Calculated properties

protonolysis reaction BBr₃(g) + CH₃SH(g) → BBr₂SCH₃(g) + HBr(g) by transition-state theory with Eckart tunneling on ωB97M-V//ωB97X-D3(BJ) (remark: this method missed its lab check on rates) → log10(k∞/k_coll) at 100 °C -11.7, log10(k∞/k_coll) at 200 °C -10.3, log10(k∞/k_coll) at 300 °C -9.4, log10(k∞/k_coll) at 400 °C -8.7
homogeneous gas reaction in which Al(CH₃)₂Cl and SiH₂I₂ swap ligands to yield Al(CH₃)₂I and SiH₂ClI by transition-state theory with Eckart tunneling on ωB97M-V//ωB97X-D3(BJ) (remark: not checked against measurements) → log10(k∞/k_coll) at 100 °C -12.5, log10(k∞/k_coll) at 200 °C -11.1, log10(k∞/k_coll) at 300 °C -10.1, log10(k∞/k_coll) at 400 °C -9.5
Pt(CH₃)₂(cod) + PH₃ → PtH(CH₃)₂(PH₂)(cod) (gas phase, oxidative addition), cod: 1,5-cyclooctadiene by transition-state theory with Eckart tunneling on ωB97M-V//ωB97X-D3(BJ) (remark: this method missed its lab check on rates; may be far slower at low pressure) → log10(k∞/k_coll) at 100 °C -18.2, log10(k∞/k_coll) at 200 °C -15.5, log10(k∞/k_coll) at 300 °C -13.6, log10(k∞/k_coll) at 400 °C -12.3
protonolysis reaction SiBr₃I(g) + HI(g) → SiBr₂I₂(g) + HBr(g) by transition-state theory with Eckart tunneling on ωB97M-V//ωB97X-D3(BJ) (remark: this method missed its lab check on rates) → log10(k∞/k_coll) at 100 °C -28.9, log10(k∞/k_coll) at 200 °C -23.5, log10(k∞/k_coll) at 300 °C -20.0, log10(k∞/k_coll) at 400 °C -17.5
gas-phase protolysis MoHCp(CO)3 + HCOOH → Mo(HCOO)Cp(CO)3 + H2 by transition-state theory with Eckart tunneling on ωB97M-V//ωB97X-D3(BJ) (remark: this method missed its lab check on rates) → log10(k∞/k_coll) at 100 °C -28.4, log10(k∞/k_coll) at 200 °C -23.5, log10(k∞/k_coll) at 300 °C -20.2, log10(k∞/k_coll) at 400 °C -17.9
the gas-phase addition WOF4 + SiCl(CH3)3 → W(Si(CH3)3(O))ClF4 by transition-state theory with Eckart tunneling on ωB97M-V//ωB97X-D3(BJ) (remark: not checked against measurements; may be far slower at low pressure) → log10(k∞/k_coll) at 100 °C -17.5, log10(k∞/k_coll) at 200 °C -15.0, log10(k∞/k_coll) at 300 °C -13.4, log10(k∞/k_coll) at 400 °C -12.3
the gas-phase abstraction GaF3 + SiCl3 → GaF2 + SiCl3F by transition-state theory with Eckart tunneling on ωB97M-V//ωB97X-D3(BJ) (remark: overstated, as the saddle lies below the reactants) → log10(k∞/k_coll) at 100 °C -1.7, log10(k∞/k_coll) at 200 °C -2.4, log10(k∞/k_coll) at 300 °C -2.9, log10(k∞/k_coll) at 400 °C -3.3
gas-phase protolysis Ir(EtCp)(CO)2 + CH3OH → Ir(CH3O)(CO)2 + EtCpH, EtCpH: 1-ethylcyclopentadiene by transition-state theory with Eckart tunneling on ωB97M-V//ωB97X-D3(BJ) (remark: this method missed its lab check on rates; part of the path wasn't followed, so the barrier may be higher) → log10(k∞/k_coll) at 100 °C -22.4, log10(k∞/k_coll) at 200 °C -17.5, log10(k∞/k_coll) at 300 °C -15.0, log10(k∞/k_coll) at 400 °C -13.6
homogeneous gas reaction in which GeH₃CH₂CH₃ and Zn(C₂H₅)₂ swap ligands to yield GeH₂(CH₂CH₃)₂ and ZnH(C₂H₅) by transition-state theory with Eckart tunneling on ωB97M-V//ωB97X-D3(BJ) (remark: not checked against measurements) → log10(k∞/k_coll) at 100 °C -26.1, log10(k∞/k_coll) at 200 °C -22.0, log10(k∞/k_coll) at 300 °C -19.3, log10(k∞/k_coll) at 400 °C -17.4
homogeneous gas reaction in which MoF₅ and SiH(CH₃)₃ swap ligands to yield MoHF₄ and SiF(CH₃)₃ by transition-state theory with Eckart tunneling on ωB97M-V//ωB97X-D3(BJ) (ωB97X-V for some structures) (remark: not checked against measurements) → log10(k∞/k_coll) at 100 °C -7.3, log10(k∞/k_coll) at 200 °C -7.0, log10(k∞/k_coll) at 300 °C -6.8, log10(k∞/k_coll) at 400 °C -6.7
gas-phase ligand exchange Ir(acac)(cod) + SiH(CH3)3 → IrH(cod) + Si(CH3)3(OC(CH3)(CHC(CH3)(O))), acac: acetylacetonate, cod: 1,5-cyclooctadiene by transition-state theory with Eckart tunneling on ωB97M-V//ωB97X-D3(BJ) (remark: not checked against measurements; one step's saddle wasn't found in DFT) → log10(k∞/k_coll) at 100 °C -19.3, log10(k∞/k_coll) at 200 °C -16.7, log10(k∞/k_coll) at 300 °C -14.9, log10(k∞/k_coll) at 400 °C -13.7
gas-phase protolytic ligand exchange between ReCl₅ and (CH₃)₃CNH₂ forming Re((CH₃)₃CNH)Cl₄ and HCl by transition-state theory with Eckart tunneling on ωB97M-V//ωB97X-D3(BJ) (ωB97X-V for some structures) (remark: this method missed its lab check on rates; strong spin-orbit coupling is left out) → log10(k∞/k_coll) at 100 °C -6.2, log10(k∞/k_coll) at 200 °C -6.2, log10(k∞/k_coll) at 300 °C -6.1, log10(k∞/k_coll) at 400 °C -6.0